Computed values

Q: What does HSE06 give for the (10-10) surface of Li3LaAs2 (P-3m1) (7.5 Å film)?
A: The calculated minimum direct energy gap is 1.077 eV.

Q: What does r2SCAN give for a neutral Al_Nb center in intermetallic NbAuAl2 (#123) (32-atom host supercell)?
A: The average nearest-neighbor outward relaxation at the defect site is -0.028 angstrom and the maximum host-atom displacement is 0.114 angstrom.

Measurements on InGaO3 (β-Ga2O3 type, C2/m) find a band gap of 3.3 eV (approximate).
Task: estimate the WC result for InGaO3 II.
Answer: calculated largest eigenvalue gap in the neighborhood of the Fermi level 1.412 eV and calculated energy of the lowest unoccupied state relative to the highest occupied state 1.412 eV

Q: What does r2SCAN give for a neutral Au-on-Pd antisite (next to 4 Au, 6 Pd and 2 Sb) in Pd5Au2Sb (C2/m) (32-atom cell)?
A: The density of electronic states g(E) within roughly 0.4 eV on either side of the Fermi level is 0.411 states/eV per atom.

Q: What does MS-B86bl give for an atomically thin sheet of PtPdTe3Se (#156) (layer count 3)?
A: The density of electronic states g(E) within roughly 0.2 eV on either side of the Fermi level is 0.441 states/eV per atom.

Task: estimate the r2SCAN result for intermetallic MgZr3 (#59).
Answer: calculated electronic band gap 0.00 eV

Q: What does HSE06 give for the (10-11) surface of MgCrO3 (R-3) (8.2 Å film)?
A: The net spin moment is 0.40 Bohr magnetons per atom.

Task: estimate the HSE06 result for a S_O center in CaZrTeO6 (#149) (1/18 substitution).
Answer: calculated largest eigenvalue gap in the neighborhood of the Fermi level 3.277 eV and calculated energy of the lowest unoccupied state relative to the highest occupied state 3.277 eV